Computed values

When trigonal Al2NP (No. 156) (+1.6% biaxial strain in the (11-20) plane, other dimensions held) is calculated with HSEsol, the energy relative to the unstrained structure is 7.833 meV per atom and the mean biaxial stress (tension positive) is 5.124 GPa.

We ran PBEsol on InAl2BN4 (P-42m) (+3% biaxial strain in the (001) plane) and found that its energy relative to the unstrained structure is 16.88 meV per atom and its mean biaxial stress (tension positive) is 8.656 GPa.

When In3Ga3Sb2P4 (Cm) (+1.6% biaxial strain in the (001) plane) is calculated with CHGNet 0.3.0+D3(BJ) (machine-learned potential), the energy relative to the unstrained structure is 1.252 meV per atom and the mean biaxial stress (tension positive) is 0.449 GPa.

We ran SevenNet-l3i5 (machine-learned potential) on tetragonal ScPdCuGe2 (No. 119) (-2.4% biaxial strain in the (001) plane) and found that its energy relative to the unstrained structure is 7.423 meV per atom and its mean biaxial stress (tension positive) is -3.105 GPa.